Computed values

amorphous SiO₂ with 4.1 OH/nm², WF6 adsorbed, 1.45 nm² periodic slab model by transition-state theory on optB88-vdW//r2SCAN+rVV10 (remark: not checked against measurements; one patch of a glass that a learned potential made; the slab has a lower form) -> Arrhenius E_des for intact molecular desorption at 250 °C 0.54 eV, log10 of the rate coefficient for molecular desorption in s⁻¹ at 150 °C 9.2, log10 of the rate coefficient for molecular desorption in s⁻¹ at 250 °C 10.4, log10 of the rate coefficient for molecular desorption in s⁻¹ at 350 °C 11.3, log10 of the rate coefficient for molecular desorption in s⁻¹ at 450 °C 11.8